Simulation summary

Crystal & Space group & Case & Functional & Remark & Result \\
\hline
ferroelectric LiNbO3 & - & palladium incorporated on the niobium sublattice & G0W0 from r2SCAN + r2SCAN relaxation energies & less sure for a partly filled d or f shell; a charge may not be stable; the host's gap is unsure; not converged with the cell's size; not checked against measurements & trap level Et − Ev (-1/-2) 3.22 eV \\
Ta(CH3)2(NH)Cl2* decomposition to Ta(CH3)2Cl2* and NH* over the N-terminated (10-11) facet of epsilon-TaN & - & - & RPBE//rev-vdW-DF2 & the barrier may be far too high, as the path may not begin at the reactant's lowest pose; only an estimate, as no saddle converged & activation energy from the adsorbed reactant 0.55 eV \\
the reaction Al(dmap)I* → AlI* + dmap* on Al-terminated NiAl(100) & - & dmap: 1-dimethylamino-2-propoxide & RPBE//rev-vdW-DF2 & the barrier may be far too high, as the path may not begin at the reactant's lowest pose; DFT didn't follow the whole path & activation energy from the adsorbed reactant 0.69 eV \\
surface decomposition of CH3CHCH* to CH2CHCH* + H* on the Si termination of Mo5Si3(110) & - & - & r2SCAN+rVV10//rev-vdW-DF2 & not checked against measurements & surface reaction energy ΔE, each adsorbate in its own cell -0.15 eV \\
amorphous phase of Sc2O3 & - & reaction Sc-O + HF → Sc-F + H-O of one molecule with one Sc-O bond, attack at the Sc of one ScO6 unit, on a typical 2.03 Å bond whose leaving O is shared by 4 Sc at 92°, 98° and 119° to it & r2SCAN+rVV10 & this method missed its lab check on reaction energies; a learned potential made the glass; other bonds change too; the search is unsure in glasses with a metal; the molecule falls apart with no barrier; the attacked bond doesn't fully break; includes a lasting rearrangement of the glass & reaction Gibbs energy at 25 °C and 1 bar partial pressure of each gas 0.31 eV; reaction Gibbs energy at 400 °C and 1 bar partial pressure of each gas 0.91 eV; reaction Gibbs energy at 900 °C and 1 bar partial pressure of each gas 1.70 eV \\
Zn_Al at the Σ5 (310)[001] STGB of CsCl-type RhAl & - & Γ = 1/0.84 atoms/nm² & DFT-r2SCAN & not checked against measurements & solute-induced change in the work of separation per solute atom in the Rice-Wang model, lowest-energy site on either fracture surface (negative = embrittling) -0.03 eV; work of separation with solute minus that without, per area (solute at the most stable site of either fracture surface) -0.01 J/m²; ΔE_seg,surf vs substitutional site in bulk RhAl, most stable site on either fracture surface, negative if bound -0.14 eV \\
near-interface V_Al, SiO2 on the polar faces of Al0.25Ga0.75N & - & 1.4 Å into the Al0.25Ga0.75N from interface 2, the N face, (000-1), of Al0.25Ga0.75N against SiO2, at a site bonded to 4 N, Fermi level at the VBM of Al0.25Ga0.75N, against fcc Al & DFT-r2SCAN & one site in one model; not checked against measurements & formation energy of the -1 charge state 10.03 eV; formation energy of the -2 charge state 11.65 eV; formation energy of the -3 charge state 14.11 eV \\
zinc-blende InP & F-43m & Mg on In's site next to N on P's site, charge -1, atom: Mg with 1 N at 2.10 Å and 3 P at 2.57 Å, part of the defect & HSE06 ΔSCF on r2SCAN geometries & such values missed their lab check, which had only other elements; one k-point can split like atoms by about 0.3 eV; the frozen core may make Mg's shifts 10 to 20% too large & Mg 2p core-level shift with respect to Mg_In in the -1 charge state 0.34 eV \\
SnSiSSe in SnS-type monolayer form, Si and Se up, Sn and S down & - & coherent P → −P switching at fixed lattice parameters, s the all-atom path length & r2SCAN+rVV10 & not checked against measurements & armchair component of the metal polar displacement at path length s = 0.27 Å 0.48 Å; armchair component of the metal polar displacement at path length s = 0.55 Å 0.29 Å; armchair component of the metal polar displacement at path length s = 0.86 Å 0.10 Å; armchair component of the metal polar displacement at path length s = 1.07 Å 0.04 Å; armchair component of the metal polar displacement at path length s = 1.28 Å 0.02 Å; armchair component of the metal polar displacement at path length s = 1.62 Å -0.19 Å \\
bare Cu(100) facet & - & reaction NH3 → NH2* + H* (dissociative adsorption), in-plane supercell area 1.01 nm² & transition-state theory on rev-vdW-DF2//r2SCAN+rVV10 & r2SCAN+rVV10 missed its lab check on barriers & log10 k_ads→TS (k in s⁻¹) at 300 °C 1.2; log10 k_ads→TS (k in s⁻¹) at 400 °C 2.8 \\
ferroelectric orthorhombic HfO2 & - & titanium incorporated on the hafnium sublattice, charge +2, spin 1, about C1 symmetry, nucleus: Hf with 7 O at 2.02 to 2.28 Å, 2.28 Å from the atom with the most spin & DFT-HSE06 & hardly checked against measurements for such a metal; a lower, rearranged state exists; the electron may be partly the host's own; the isotropic part lacks core polarization & isotropic component of the ¹⁷⁷Hf hyperfine tensor -6.89 MHz; dipolar ¹⁷⁷Hf hyperfine coupling constant T (A∥ = a_iso + 2T) -0.33 MHz \\
4H-SiC(0001), with one H on each top Si atom & - & band of the symmetric N-C stretch of CH3 bonded to N (mixed with the rock of CH3 bonded to N; 3 modes per cell) at the reacting site after the step Si-H* + Hf(NMe2)4 → Si-Hf(NMe2)3* + HNMe2, 1.0 nm² cell & r2SCAN+rVV10 & the product may have lower forms & intensity-weighted mean harmonic frequency 964 cm⁻¹; harmonic frequency of the deuterated isotopologue (D replacing H) 832 cm⁻¹ \\
zinc blende ZnO with Sc on 8.33% of the cation sites and compensating vacancies on 4.17% of the cation sites & - & stress-free, one quasi-random Zn42Sc4O48 cell & DFT-PBEsol & - & unit-cell dimension a 4.549 Å \\
C on O's site near the interface of amorphous Al2O3 on β-Ga2O3(-201) & - & 0.8 Å into β-Ga2O3 from interface 1 & DFT-r2SCAN & one site in one model; shallow levels aren't counted; the defect moves or rebonds away from this site; includes a wider rearrangement of the stack & lowest-formation-energy charge state, EF at VBM of β-Ga2O3 6 e; thermodynamically stable charge state with Fermi level at the conduction band edge of β-Ga2O3 -1 e \\
gaseous Rh(CO)(N2) & - & name: carbonyl(dinitrogen)rhodium & G0W0@ωB97X-D3(BJ)//ωB97X-D3(BJ) & not checked against measurements & binding energy of occupied level 1 counted down from the HOMO, degenerate levels counted once 7.4 eV; binding energy of occupied level 2 counted down from the HOMO, degenerate levels counted once 8.1 eV; binding energy of occupied level 3 counted down from the HOMO, degenerate levels counted once 8.9 eV; binding energy of occupied level 4 counted down from the HOMO, degenerate levels counted once 9.2 eV; binding energy of occupied level 5 counted down from the HOMO, degenerate levels counted once 9.5 eV; binding energy of occupied level 6 counted down from the HOMO, degenerate levels counted once 9.9 eV \\
reaction Cu(hfac)(cod)* → Cu(CF3C(O)CC(CF3)O)(cod)* + H* on Al-terminated θ-CuAl2(001) precovered with 13.7 H per nm² & - & 1.83 nm² cell, cod: 1,5-cyclooctadiene, hfac: hexafluoroacetylacetonate & harmonic transition-state theory on optB88-vdW//rev-vdW-DF2 & the same calculation in rev-vdW-DF2 missed its lab check on clean surfaces' barriers; the surface itself rearranges; the layer rearranges into a higher form than its reference, and a lower one may exist; an adsorbed state may be short-lived; it may split as it lands; may include a further rebuilding of the surface; may be too fast, as any rise to the separated fragments isn't counted & log10(k1/s⁻¹), forward step, T = 200 °C -17.3; log10(k1/s⁻¹), forward step, T = 300 °C -12.1; log10(k1/s⁻¹), forward step, T = 400 °C -8.4 \\
surface decomposition of CH3F* to CH3* + F* on the Al termination of Ni2Al3(10-11) & - & - & rev-vdW-DF2 & not checked against measurements & surface reaction energy ΔE, each adsorbate in its own cell -3.02 eV \\
zinc blende Si0.5Ge0.5 & F-43m, No. 216 & pair made of interstitial hydrogen and interstitial oxygen, ordered alloy, total magnetic moment 0 μB for q = +1 and 1 μB for q = 0, metastable configuration for q = 0 & DD-r2SCAN & one charge is never the lowest (negative U); depends on the cell's size; such barriers missed their lab check, and real ones can be far lower & Marcus barrier height for electron trapping at the defect with charge +1 0.01 eV \\
cyclo[C(CH2CH3)(SiH2)CHCHCHCH] adsorbed on Co/Si-terminated CoSi2(110) & - & - & rev-vdW-DF2 & this method missed its lab check & ΔE_form with CH4, SiH4 and H2 gases as the energy reference 5.32 eV \\
B4C & Cm, No. 8 & interstitial lithium, optimal growth conditions for doping, Li at -1.25 eV on a chemical-potential scale where the pure element is 0 & r2SCAN with HSE06 band edges & a lower state may be missing; not checked against measurements & formation energy at the VBM for charge state +1 0.09 eV; formation energy with the Fermi level at midgap 1.98 eV \\
rutile GeO2 & P42/mnm, No. 136 & rhodium incorporated on the germanium sublattice, lowest formation energy configuration for each q & DFT-r2SCAN & the supercell may bias an open shell's anisotropy; not checked against measurements & lowest principal elastic dipole moment at charge 0 (positive sign: defect expands the lattice) 4.0 eV; intermediate principal elastic dipole component, charge 0 (sign convention: positive = expansive) 5.0 eV; maximum eigenvalue of the elastic dipole tensor Pij for q = 0 (positive = expansive) 11.1 eV \\
cleavage of the Si–O bond in the Ga silicate model cluster Si(OH)3-OGa(OH)2(H2O) by aqueous HF & - & extra explicit waters: 3, etchant: 1 M, mechanism: associative & LC-ωPBE-D3(BJ)/SMD//B3LYP-D4 & this method missed its lab check; includes the metal's uptake of water; the metal may hold too few waters; forms with a further bridge, which can be much lower, were left out & reactant-complex free energy at 25 °C, referenced to the free reactants -3.9 kJ/mol \\
VN & P-6m2, No. 187 & vacancy-assisted scandium migration, at a V lattice site with a paired V vacancy, rich limits bounded by the pure elements or by spontaneously forming vacancies, no competing compounds included & RPBE on r2SCAN geometries & the same calculation in r2SCAN missed its lab check; a structure wasn't relaxed in its final electronic state; diffusion in real samples may be far faster & diffusion activation energy at the equilibrium vacancy concentration under V-rich conditions 5.83 eV; diffusion activation energy at the equilibrium vacancy concentration under N-rich conditions 3.88 eV \\
decomposition of chemisorbed or physisorbed SiF2CH3 to surface-bound SiFCH3 and F on Si/Ti-terminated Ti5Si3(0001) & - & - & rev-vdW-DF2 & not checked against measurements; the program warned about an electronic state & surface reaction energy ΔE, each adsorbate in its own cell -0.80 eV \\